amorphous multicomponent oxide with In, Ga and Zn cations in a mole ratio of 2:1:2, In atom (with a share of the trapped electrons; neighbours O at 2.15, 2.18, 2.19, 2.24 and 2.41 Å; nearest metal Ga at 2.73 Å; 1.94 Å from the defect) at an O vacancy (charge 0; the missing O was bonded to 1 In and 2 Ga; nearest metals Ga at 1.2 Å, In at 1.9 Å, Ga at 2.1 Å, Ga at 3.3 Å and Zn at 3.4 Å) by r²SCAN (remark: a learned potential made the glass; it may ionize in a larger cell) -> gain of s electrons in the atom's sphere (relative to the same atom without the defect) 0.08
amorphous InGaZnO4 of low density (5.53 g/cm³), Ga atom (with a share of the trapped electrons; neighbours O at 1.86, 1.87 and 1.89 Å; nearest metal Zn at 2.50 Å; 1.62 Å from the defect) at an O vacancy (charge 0; the missing O was bonded to 2 In, 1 Ga and 1 Zn; nearest metals Zn at 1.5 Å, Ga at 1.6 Å, In at 2.3 Å, In at 2.6 Å and Zn at 3.8 Å) by r²SCAN (remark: a learned potential made the glass) -> gain of s electrons in the atom's sphere (relative to the same atom without the defect) 0.05
amorphous multicomponent oxide with In, Ga and Zn cations in a mole ratio of 5:1:6, In atom (with a share of the trapped electrons; neighbours O at 2.06, 2.25 and 2.33 Å; nearest metal In at 2.88 Å; 3.65 Å from the defect) at interstitial H (charge -1; as a hydroxyl; nearest metals Zn at 2.4 Å, Zn at 2.5 Å, In at 2.7 Å, Zn at 2.9 Å and Zn at 3.3 Å) by r²SCAN (remark: a learned potential made the glass; it may ionize in a larger cell; metals trap two of the electrons, and in HSE06 such forms are almost never as stable as charge +1) -> gain of s electrons in the atom's sphere (relative to the same atom without the defect) 0.27
amorphous multicomponent oxide with In, Ga and Zn cations in a mole ratio of 2:1:3, Zn atom (with a share of the trapped electrons; neighbours O at 1.94, 2.03 and 2.05 Å; nearest metal In at 2.80 Å; 1.71 Å from the defect) at an O vacancy (charge 0; the missing O was bonded to 1 In, 1 Ga and 2 Zn; nearest metals Zn at 1.7 Å, In at 1.7 Å, Ga at 2.0 Å, Zn at 2.4 Å and Zn at 3.5 Å) by r²SCAN (remark: a learned potential made the glass; it may ionize in a larger cell; includes a lasting rearrangement of the glass) -> gain of s electrons in the atom's sphere (relative to the same atom without the defect) 0.05
amorphous indium zinc oxide with an atomic In:Zn ratio of 5:1, In atom (with a share of the trapped electrons; neighbours O at 2.10, 2.13, 2.17 and 2.28 Å; nearest metal In at 2.83 Å; 4.34 Å from the defect) at interstitial H (charge -1; as a hydroxyl; nearest metals In at 2.4 Å, In at 2.7 Å, In at 2.7 Å, In at 2.7 Å and In at 2.8 Å) by r²SCAN (remark: a learned potential made the glass; it may ionize in a larger cell; metals trap two of the electrons, and in HSE06 such forms are almost never as stable as charge +1) -> gain of s electrons in the atom's sphere (relative to the same atom without the defect) 0.10
amorphous gallium zinc oxide with an atomic Ga:Zn ratio of 2:1, Ga atom (with a share of the trapped electrons; neighbours O at 1.88, 1.89 and 1.92 Å; nearest metal Ga at 2.41 Å; 4.38 Å from the defect) at interstitial H (charge -1; as a hydroxyl; nearest metals Ga at 2.5 Å, Ga at 2.5 Å, Zn at 2.9 Å, Ga at 3.0 Å and Ga at 3.2 Å) by r²SCAN (remark: a learned potential made the glass; metals trap two of the electrons, and in HSE06 such forms are almost never as stable as charge +1; includes a lasting rearrangement of the glass) -> gain of s electrons in the atom's sphere (relative to the same atom without the defect) 0.10
non-crystalline In2O3, In atom (with a share of the trapped electrons; neighbours O at 2.18, 2.19, 2.20 and 2.25 Å; nearest metal In at 3.04 Å; 2.29 Å from the defect) at interstitial H (charge -1; as a hydroxyl; nearest metals In at 2.3 Å, In at 2.6 Å, In at 2.7 Å, In at 2.8 Å and In at 3.0 Å) by r²SCAN (remark: a learned potential made the glass; it may ionize in a larger cell; metals trap two of the electrons, and in HSE06 such forms are almost never as stable as charge +1; includes a lasting rearrangement of the glass) -> gain of s electrons in the atom's sphere (relative to the same atom without the defect) 0.07
amorphous multicomponent oxide with In, Ga and Zn cations in a mole ratio of 4:2:3, In atom (with a share of the trapped electrons; neighbours O at 2.09, 2.21, 2.23, 2.35 and 2.44 Å; nearest metal In at 2.84 Å; 2.16 Å from the defect) at an O vacancy (charge 0; the missing O was bonded to 2 In and 2 Zn; nearest metals In at 1.7 Å, In at 2.2 Å, Zn at 2.2 Å, Zn at 2.6 Å and In at 3.4 Å) by r²SCAN (remark: a learned potential made the glass) -> gain of s electrons in the atom's sphere (relative to the same atom without the defect) 0.08
amorphous multicomponent oxide with In, Ga and Zn cations in a mole ratio of 1:1:4, In atom (with a share of the trapped electrons; neighbours O at 2.10, 2.20, 2.30 and 2.40 Å; nearest metal Zn at 2.68 Å; 4.08 Å from the defect) at interstitial H (charge -1; as a hydroxyl; nearest metals Ga at 2.4 Å, Zn at 2.5 Å, Zn at 2.6 Å, Ga at 2.8 Å and Ga at 3.0 Å) by r²SCAN (remark: a learned potential made the glass; it may ionize in a larger cell; metals trap two of the electrons, and in HSE06 such forms are almost never as stable as charge +1) -> gain of s electrons in the atom's sphere (relative to the same atom without the defect) 0.15
amorphous In-Ga-Zn oxide (In:Ga:Zn = 1:4:1), Ga atom (with a share of the trapped electrons; neighbours O at 1.91, 1.99, 2.05 and 2.06 Å; nearest metal Ga at 2.51 Å; 1.42 Å from the defect) at an O vacancy (charge 0; the missing O was bonded to 3 Ga; nearest metals Ga at 1.4 Å, Ga at 1.6 Å, Ga at 2.1 Å, Ga at 2.8 Å and Ga at 3.4 Å) by r²SCAN (remark: a learned potential made the glass) -> gain of s electrons in the atom's sphere (relative to the same atom without the defect) 0.11
amorphous indium zinc oxide with an atomic In:Zn ratio of 1:3, In atom (with a share of the trapped electrons; neighbours O at 2.20, 2.25, 2.26, 2.27 and 2.38 Å; nearest metal Zn at 2.72 Å; 2.13 Å from the defect) at an O vacancy holding one H (charge -1; as H on metal; the missing O was bonded to 1 In and 3 Zn; nearest metals Zn at 1.5 Å, Zn at 2.0 Å, Zn at 2.1 Å, In at 2.1 Å and In at 3.5 Å) by r²SCAN (remark: a learned potential made the glass; it may ionize in a larger cell; metals trap two of the electrons, and in HSE06 such forms are almost never as stable as charge +1) -> gain of s electrons in the atom's sphere (relative to the same atom without the defect) 0.08
non-crystalline Ga2O3, Ga atom (with a share of the trapped electrons; neighbours O at 1.88, 1.94, 2.04 and 2.07 Å; nearest metal Ga at 2.60 Å; 1.63 Å from the defect) at an O vacancy (charge 0; the missing O was bonded to 3 Ga; nearest metals Ga at 1.4 Å, Ga at 1.6 Å, Ga at 2.1 Å, Ga at 3.0 Å and Ga at 3.4 Å) by r²SCAN (remark: a learned potential made the glass) -> gain of s electrons in the atom's sphere (relative to the same atom without the defect) 0.07
amorphous multicomponent oxide with In, Ga and Zn cations in a mole ratio of 3:1:2, Ga atom (with a share of the trapped electrons; neighbours O at 1.85, 1.88 and 1.90 Å; nearest metal In at 2.55 Å; 1.7 Å from the defect) at an O vacancy (charge 0; the missing O was bonded to 1 In, 1 Ga and 2 Zn; nearest metals Ga at 1.7 Å, In at 1.9 Å, Zn at 2.4 Å, Zn at 2.9 Å and Zn at 2.9 Å) by r²SCAN (remark: a learned potential made the glass; includes a lasting rearrangement of the glass) -> gain of s electrons in the atom's sphere (relative to the same atom without the defect) 0.10
amorphous multicomponent oxide with In, Ga and Zn cations in a mole ratio of 3:2:1, In atom (with a share of the trapped electrons; neighbours O at 2.13, 2.16, 2.22 and 2.26 Å; nearest metal In at 2.80 Å; 2.09 Å from the defect) at an O vacancy holding one H (charge -1; as H on metal; the missing O was bonded to 2 In and 2 Ga; nearest metals Ga at 2.0 Å, In at 2.1 Å, In at 2.2 Å, Ga at 2.2 Å and In at 3.5 Å) by r²SCAN (remark: a learned potential made the glass; metals trap two of the electrons, and in HSE06 such forms are almost never as stable as charge +1) -> gain of s electrons in the atom's sphere (relative to the same atom without the defect) 0.14
amorphous multicomponent oxide with In, Ga and Zn cations in a mole ratio of 2:2:1, In atom (with a share of the trapped electrons; neighbours O at 2.11, 2.19, 2.22 and 2.24 Å; nearest metal In at 2.86 Å; 2.38 Å from the defect) at interstitial H (charge -1; as a hydroxyl; nearest metals Ga at 2.3 Å, In at 2.4 Å, In at 2.4 Å, Zn at 2.5 Å and Ga at 2.5 Å) by r²SCAN (remark: a learned potential made the glass; it may ionize in a larger cell; metals trap two of the electrons, and in HSE06 such forms are almost never as stable as charge +1) -> gain of s electrons in the atom's sphere (relative to the same atom without the defect) 0.13
amorphous multicomponent oxide with In, Ga and Zn cations in a mole ratio of 4:1:1, In atom (with a share of the trapped electrons; neighbours O at 2.12, 2.14, 2.23 and 2.33 Å; nearest metal Zn at 2.57 Å; 2.33 Å from the defect) at interstitial H (charge -1; as a hydroxyl; nearest metals In at 2.3 Å, Zn at 2.4 Å, In at 2.6 Å, In at 2.7 Å and In at 3.4 Å) by r²SCAN (remark: a learned potential made the glass; it may ionize in a larger cell; metals trap two of the electrons, and in HSE06 such forms are almost never as stable as charge +1; includes a lasting rearrangement of the glass) -> gain of s electrons in the atom's sphere (relative to the same atom without the defect) 0.16
amorphous multicomponent oxide with In, Ga and Zn cations in a mole ratio of 1:3:2, Ga atom (with a share of the trapped electrons; neighbours O at 1.87, 1.89 and 1.95 Å; nearest metal Zn at 2.57 Å; 1.38 Å from the defect) at an O vacancy (charge 0; the missing O was bonded to 1 In, 1 Ga and 2 Zn; nearest metals Ga at 1.4 Å, Zn at 1.4 Å, In at 2.5 Å, Zn at 2.7 Å and Zn at 3.4 Å) by r²SCAN (remark: a learned potential made the glass) -> gain of s electrons in the atom's sphere (relative to the same atom without the defect) 0.11
amorphous multicomponent oxide with In, Ga and Zn cations in a mole ratio of 10:1:1, In atom (with a share of the trapped electrons; neighbours O at 2.08, 2.17, 2.19 and 2.20 Å; nearest metal In at 2.92 Å; 2.45 Å from the defect) at an O vacancy holding one H (charge -1; as H on metal; the missing O was bonded to 4 In; nearest metals In at 2.2 Å, In at 2.4 Å, In at 2.5 Å, In at 2.6 Å and In at 2.6 Å) by r²SCAN (remark: a learned potential made the glass; it may ionize in a larger cell; metals trap two of the electrons, and in HSE06 such forms are almost never as stable as charge +1) -> gain of s electrons in the atom's sphere (relative to the same atom without the defect) 0.08
amorphous indium gallium oxide with an atomic In:Ga ratio of 3:1, Ga atom (with a share of the trapped electrons; neighbours O at 1.88, 1.90 and 1.93 Å; nearest metal In at 2.69 Å; 1.7 Å from the defect) at an O vacancy holding one H (charge -1; as H on metal; the missing O was bonded to 1 In and 2 Ga; nearest metals Ga at 1.7 Å, Ga at 1.9 Å, In at 2.0 Å, In at 3.2 Å and Ga at 3.2 Å) by r²SCAN (remark: a learned potential made the glass; it may ionize in a larger cell; metals trap two of the electrons, and in HSE06 such forms are almost never as stable as charge +1) -> gain of s electrons in the atom's sphere (relative to the same atom without the defect) 0.13
amorphous multicomponent oxide with In, Ga and Zn cations in a mole ratio of 1:1:2, In atom (with a share of the trapped electrons; neighbours O at 2.19, 2.22, 2.23 and 2.42 Å; nearest metal Zn at 2.85 Å; 3.47 Å from the defect) at an O vacancy holding one H (charge -1; as H on metal; the missing O was bonded to 1 In, 1 Ga and 2 Zn; nearest metals Zn at 2.0 Å, Ga at 2.0 Å, In at 2.1 Å, Zn at 2.3 Å and Zn at 3.4 Å) by r²SCAN (remark: a learned potential made the glass; it may ionize in a larger cell; metals trap two of the electrons, and in HSE06 such forms are almost never as stable as charge +1) -> gain of s electrons in the atom's sphere (relative to the same atom without the defect) 0.11
amorphous indium gallium oxide with an atomic In:Ga ratio of 1:2, In atom (with a share of the trapped electrons; neighbours O at 2.22, 2.27, 2.29, 2.31, 2.35 and 2.44 Å; nearest metal Ga at 2.62 Å; 2.78 Å from the defect) at interstitial H (charge -1; as a hydroxyl; nearest metals Ga at 2.3 Å, Ga at 2.6 Å, Ga at 2.7 Å, In at 2.8 Å and Ga at 3.1 Å) by r²SCAN (remark: a learned potential made the glass; metals trap two of the electrons, and in HSE06 such forms are almost never as stable as charge +1; includes a lasting rearrangement of the glass) -> gain of s electrons in the atom's sphere (relative to the same atom without the defect) 0.06
amorphous gallium zinc oxide with an atomic Ga:Zn ratio of 1:5, Zn atom (with a share of the trapped electrons; neighbours O at 1.92, 2.01 and 2.16 Å; nearest metal Ga at 2.39 Å; 2.51 Å from the defect) at interstitial H (charge -1; as a hydroxyl; nearest metals Ga at 2.4 Å, Zn at 2.5 Å, Zn at 2.5 Å, Zn at 2.6 Å and Zn at 3.0 Å) by r²SCAN (remark: a learned potential made the glass; it may ionize in a larger cell; metals trap two of the electrons, and in HSE06 such forms are almost never as stable as charge +1; includes a lasting rearrangement of the glass) -> gain of s electrons in the atom's sphere (relative to the same atom without the defect) 0.08
amorphous In-Zn oxide (In:Zn = 1:2), In atom (with a share of the trapped electrons; neighbours O at 2.13, 2.14, 2.25 and 2.31 Å; nearest metal In at 3.00 Å; 4.82 Å from the defect) at an O vacancy holding one H (charge -1; as H on metal; the missing O was bonded to 2 In and 2 Zn; nearest metals Zn at 1.9 Å, Zn at 2.0 Å, In at 2.2 Å, In at 2.4 Å and Zn at 3.3 Å) by r²SCAN (remark: a learned potential made the glass; it may ionize in a larger cell; metals trap two of the electrons, and in HSE06 such forms are almost never as stable as charge +1) -> gain of s electrons in the atom's sphere (relative to the same atom without the defect) 0.14
amorphous Ga-Zn oxide (Ga:Zn = 1:1), Ga atom (with a share of the trapped electrons; neighbours O at 1.84, 1.85 and 1.98 Å; nearest metal Ga at 2.51 Å; 1.45 Å from the defect) at an O vacancy (charge 0; the missing O was bonded to 2 Ga and 2 Zn; nearest metals Ga at 1.4 Å, Ga at 1.6 Å, Zn at 2.3 Å, Zn at 2.8 Å and Zn at 2.9 Å) by r²SCAN (remark: a learned potential made the glass) -> gain of s electrons in the atom's sphere (relative to the same atom without the defect) 0.06
amorphous indium gallium oxide with an atomic In:Ga ratio of 1:5, In atom (with a share of the trapped electrons; neighbours O at 2.10, 2.10, 2.37 and 2.57 Å; nearest metal In at 2.84 Å; 3.3 Å from the defect) at interstitial H (charge -1; as a hydroxyl; nearest metals Ga at 2.6 Å, Ga at 2.6 Å, In at 2.8 Å, Ga at 3.1 Å and Ga at 3.1 Å) by r²SCAN (remark: a learned potential made the glass; metals trap two of the electrons, and in HSE06 such forms are almost never as stable as charge +1) -> gain of s electrons in the atom's sphere (relative to the same atom without the defect) 0.15